Crystal & Symmetry & Case & Functional & Remark & Result \\
\hline
BaCa$_3$Ir & R-3m, no. 166 & - & PBEsol & - & density of states within about 0.4 eV of the Fermi energy 0.778 states/eV per atom \\
Sc$_2$Mn$_2$CoAl & C2/m, no. 12 & - & PBEsol+SOC & - & density of states within about 0.4 eV of the Fermi energy 0.990 states/eV per atom; largest atomic spin magnetic moment 0.784 μ_B; maximum magnitude of the site-projected orbital moment 0.050 μ_B \\
RuRhAl$_{12}$ & Amm2, no. 38 & - & r2SCAN & - & density of states within about 0.4 eV of the Fermi energy 0.290 states/eV per atom \\
Mg$_7$In$_4$Sn & P-3m1, no. 164 & neutral magnesium vacancy (VMg) (site 4 of 4), 48-atom cell & r²SCAN+D3(BJ) & - & density of states within about 0.4 eV of the Fermi energy 0.340 states/eV per atom \\
TiRuSi & Pnma & - & rMS-RPBEl & doubtful: the average over energy may be far from the value at the Fermi level itself, and can even change the other way & density of states within about 0.4 eV of the Fermi energy 0.463 states/eV per atom \\
Mo3B2 & P4/mbm & Pd substituting for Mo (6-fold site), 1 in 18 & optB88-vdW & - & density of states within about 0.4 eV of the Fermi energy 0.510 states/eV per atom \\
U$_2$Ir$_2$Ga & P4/mbm, no. 127 & - & PBEsol & - & density of states within about 0.4 eV of the Fermi energy 2.246 states/eV per atom; spin polarisation of the electronic states near the Fermi level 16.86 %; largest atomic spin magnetic moment 0.312 μ_B \\
TaWN & P4/nmm, no. 129 & substitutional zirconium on the tantalum site (ZrTa), 1 in 8 & HSE06 & - & density of states within about 0.4 eV of the Fermi energy 0.211 states/eV per atom \\
TiNbAl6 & P4/mmm & - & PBEsol & - & density of states within about 0.4 eV of the Fermi energy 0.583 states/eV per atom; mixing energy relative to TiAl$_3$ and NbAl$_3$ in the Pm-3m structure -0.235 meV/atom \\
Hf5Zr2N2 & C2/m & B substituting for N, 1 in 8 & r2SCAN & - & density of states within about 0.4 eV of the Fermi energy 0.824 states/eV per atom \\
LaRu$_2$Ga$_2$ & I4/mmm, no. 139 & substitutional platinum on the ruthenium site (PtRu), 1 in 10 & PBEsol & - & density of states within about 0.4 eV of the Fermi energy 0.686 states/eV per atom \\
Sc$_2$Au$_3$In & P-3m1, no. 164 & neutral indium on the scandium site (InSc) (next to 8 Au, 3 In and 3 Sc), 36-atom cell & r2SCAN & - & density of states within about 0.4 eV of the Fermi energy 0.444 states/eV per atom \\
NbRhCo4 & F-43m & Zn substituting for Co, 1 in 16 & PBEsol & - & density of states within about 0.4 eV of the Fermi energy 1.276 states/eV per atom; spin polarisation of the electronic states near the Fermi level -49.53 %; net spin magnetisation per cell 19.94 μ_B; largest atomic spin magnetic moment 1.382 μ_B \\
VTaMo$_2$O$_{10}$ & P4mm, no. 99 & - & PBEsol & - & density of states within about 0.4 eV of the Fermi energy 0.278 states/eV per atom; spin polarisation of the electronic states near the Fermi level -4.53 %; largest atomic spin magnetic moment 0.457 μ_B \\
LaY$_5$Ni$_4$Au$_4$ & P1, no. 1 & - & HSE06 & - & density of states within about 0.4 eV of the Fermi energy 0.500 states/eV per atom; mixing energy relative to La$_3$Ni$_2$Au$_2$ and Y$_3$Ni$_2$Au$_2$ in the C2/m structure 8.445 meV/atom \\
Ta$_{14}$WMo & P4/mmm, no. 123 & neutral interstitial hydrogen atom (H$_{\mathrm{i}}$), 32-atom cell & r2SCAN & - & density of states within about 0.4 eV of the Fermi energy 1.091 states/eV per atom \\